DFT results

aluminum orthotantalate (#109), (110) slab, 6.9 Å film by HSE06@PBE => electron affinity 3.87 eV
beta-Y2Si2O7 (C2/m), (110) surface, 16.1 Å film by DFT-PBEsol => electron affinity 2.11 eV
In3Al2GaN6 (Cm), (010) surface, 14.9 Å film by PBE+D3 => electron affinity 4.34 eV
B2AlN3 (I-4m2), (100) surface, 8.2 Å film by SCAN => electron affinity 3.80 eV
Zn$_{2}$PI (#160), sheet, 3 layers by PBE+D3(BJ) (remark: doubtful) => electron affinity 2.98 eV
BiSbTe3, sheet, under +3% of biaxial strain in its plane by DFT (r2SCAN) (remark: doubtful) => electron affinity 4.67 eV
zirconium nitride bromide, sheet by DFT-PBE => electron affinity 4.48 eV
SiGe$_{3}$H, sheet by DFT-PBEsol => electron affinity 3.96 eV
Cu$_{2}$InAlO$_{4}$ (#164), (10$\bar{1}$0) slab, 13.3 Å film by r²SCAN+D3(BJ)-ATM => electron affinity 4.19 eV
In$_{3}$AlP$_{4}$ (#156), (11$\bar{2}$0) slab, 10.2 Å film by RPBE => electron affinity 3.54 eV
CaCdS$_{2}$O$_{8}$ (#38), (010) slab, 10.4 Å film by HSE06@PBE => electron affinity 3.32 eV
magnesium silicon arsenide, (11-20) film, about 10 Å thick (on the ordered crystal's own axes) by DFT (LDA) => electron affinity 4.51 eV
rhombohedral tungsten(IV) sulfide, sheet, 4 layers by r²SCAN+rVV10 (remark: doubtful) => electron affinity 3.98 eV
SnSi$_{3}$C$_{4}$ (#156), (11$\bar{2}$0) slab, 6.4 Å film by DFT-PBEsol => electron affinity 4.42 eV
theta-aluminum(III) oxide, (110) slab, 5.7 Å film by DFT-PBE => electron affinity 3.24 eV [observed: Al2O3 (amorphous): electron affinity 3 eV]
Li2Ga2Se3S (Cm), (010) surface, 3.9 Å film by PBE+D3 => electron affinity 3.60 eV
Ga$_{2}$TeSe, sheet by HSE06@PBE => electron affinity 3.52 eV
alpha-trimagnesium dibismuthide (#164), (11$\bar{2}$0) slab, 9.4 Å film by PBE+D3(BJ) => electron affinity 3.99 eV
wurtzite zinc monosulfide (#186), (11$\bar{2}$0) slab, 3.8 Å film by r²SCAN+rVV10 => electron affinity 2.95 eV [observed: ZnS (phase not stated): electron affinity 3.9 eV (300 K)]
scandium(III) nitride, (001) film, about 11 Å thick, with In for the outermost Sc by revPBE => electron affinity 3.59 eV
Li$_{2}$PdO$_{2}$ (#71), (010) slab, 3.8 Å film by DFT-PBE => electron affinity 2.50 eV
rutile germanium(IV) oxide, (100) slab, 11.1 Å film by PBE+D3 => electron affinity 6.35 eV
CaMg$_{2}$Bi$_{2}$ (#164), (11$\bar{2}$0) slab, 4.7 Å film by DFT-PBE => electron affinity 2.89 eV
In6TeSSe4 (Cm), sheet, 2 layers by r²SCAN+D4 (remark: doubtful) => electron affinity 4.24 eV